Calculated properties

Zn interstitial in a-Zr2Al2O7, charge state +2, averaged over the lowest-energy site in each cell by r²SCAN (remark: a learned potential made the glass) → net Bader charge of Zn 1.33 e, total spin moment of the cell 0.0 μ_B
Zn interstitial in a-Ni55W45, largest-void insertion with ionic relaxation, mean of the per-site values by r²SCAN (remark: a learned potential made the glass) → net atomic charge of Zn at its resting site from Bader analysis 0.06 e, volume of the Bader basin of Zn at its resting site 11.7 Å3, magnetic moment of Zn at rest 0 μ_B, dNN of Zn at its relaxed site 2.39 angstrom
zinc-blende ZnS(110) with mixed molecular and dissociated H2S, one per top Zn, one third as SH and H, surface Zn atom (bonded to 3 S, and to O of the adsorbate; 2.2 Å below the adsorbate-free surface's top heavy atom) beside reacted O3 (split into HO2 (with H from the slab, on S) and HOS (with SH from the slab, on Zn)), adsorbate coverage of 0.82 per nm² by r2SCAN on r2SCAN+rVV10 geometries (remark: the surface is metastable, as it has a lower form; other products may be lower) → Bader atomic charge q(Zn) in the electronic ground state 1.02 e, Q_Bader of Zn (final state, incl. core-hole charge) 1.52 e
an extra Zn atom in amorphous TaB2, relaxed from the largest voids, mean over sites by r²SCAN (remark: a learned potential made the glass) → net atomic charge of Zn at its resting site from Bader analysis 0.31 e, volume of the Bader basin of Zn at its resting site 10.5 Å3, magnetic moment of Zn at rest 0 μ_B, dNN of Zn at its relaxed site 2.06 angstrom